Within DFT (r2SCAN), C on O's site next to Y on Zr's site in monoclinic ZrO2 (space group P21/c) (charge -1, on the O site with 4 Zr at 2.15 to 2.27 Å) (remark: such values missed their lab check, which had only other elements) is found to have an initial-state Zr 3d BE shift vs. pristine bulk (one atom, 2.6 Å from defect center) of -1.07 eV, an initial-state Zr 3d BE shift vs. pristine bulk (one atom, 2.7 Å from defect center) of -0.88 eV and an initial-state Zr 3d BE shift vs. pristine bulk (one atom, 3.0 Å from defect center) of -0.37 eV.